## intermetallic Ta3Co2Cu (space group P-3m1)
HSE results
remark: doubtful: it includes the strain energy of another functional's geometry
formation energy from the elements: 0.2 eV per atom

## intermetallic LiNbRhTl (space group F-43m)
PET-OMat-S (machine-learned potential) results
formation energy from the elements: -0.2 eV per atom